Simulation summary

## GeSi<sub>3</sub> (No. 115), Na replacing Si, ordered alloy, host site 2g (neighbors: 2 × Si, 2 × Ge, ⟨d⟩ = 2.38 Å)
HSE06 results
distance from the Na atom to its nearest neighbour, Ge (charge -2): 2.73 Å
displacement of the Na atom from the lattice site (charge -2): 0.99 Å